Al2In4N3P3 (Cm) | DFT (r2SCAN) | calculated band gap 0.00 eV
MgSiO3 (magnesium metasilicate) (C2/m) | hybrid DFT (HSE06) | calculated widest gap near the Fermi level 6.487 eV | calculated gap between filled and empty levels 6.487 eV [lab value: MgSiO3 (enstatite, Pbca): band gap 8.8 eV (300 K, normal-incidence specular reflectance)]
Ga3InP4 (R3m), substitutional cadmium on the gallium site (site 3 of 3), biaxial ε_∥ = +3% in (0001) ({111} in cubic indices), 1/12 substitution | DFT (PBEsol) | lattice constant a 4.036 Å | lattice constant c 38.15 Å | mean distance from the doped site to its 4 nearest neighbours 2.524 Å | change in volume per atom 0.388 %
Ge2Sb4SeTe7 (P1), neutral Se-on-Ge antisite (site 2 of 2), 28-atom cell | r2SCAN+rVV10 | mean outward shift of the defect site's first shell of neighbours 0.297 Å | largest shift of a host atom 0.330 Å
6H-cadmium(II) iodide (P-3m1), sheet, number of layers: 4 | hybrid DFT (HSE06) | electron affinity 3.75 eV
KBBF (KBe2BO3F2) (R32), neutral K vacancy, 36-atom cell, from the pure elements | DFT (PBEsol) (remark: doubtful: it includes the strain energy of another functional's geometry) | formation energy 6.36 eV
Al2Co (P-3m1) | CHGNet 0.3.0 (machine-learned potential) | volume 13.6 Å³/atom
GeMg4Si (R-3m), (11-20) facet, 6.8 Å thick layer | DFT (PBE) | mean distance to the nearest neighbour 2.727 Å | distance between the film's outermost nuclei 4.838 Å | shortest distance between two atoms 2.687 Å
Bi3SbSe2Te4 (Pm), sheet, thickness 1 layer | MACE-MPA-0+D3(BJ) (machine-learned potential) | formation energy -0.19 eV/atom
In6As5Sb (P3m1), neutral In vacancy (site 1 of 6), 36-atom cell | DFT (PBEsol) (remark: doubtful: the moment doesn't fit the electron count, so bands are partly filled on this k-mesh) | net spin moment of the cell 0.556 μB | largest spin moment on one atom 0.084 μB
C4Nb3Ta2Ti3 (P3m1) | PET-OMAD-S (machine-learned potential) | shear modulus (Hill average) 82.44 GPa | Young's modulus (Hill average) 214.1 GPa | elastic constant C11 361.0 GPa | elastic constant C12 91.00 GPa | elastic constant C13 95.93 GPa | elastic constant C33 310.5 GPa
N3NaSi2 (Cmc2_1), (110) facet, 14.3 Å thick layer | HSE06@PBE | calculated band gap 4.33 eV